Calculated properties

cubic Sn3Ge5 (space group P-43m) by PBEsol (remark: metallic, and in good metals electrons carry most of the heat; the lattice part leaves out scattering by electrons, so may be too high) => Tr(κ_L)/3 at 300 K 22.59 W m⁻¹ K⁻¹, κ_l,avg (300 K, no isotope scattering) 24.13 W m⁻¹ K⁻¹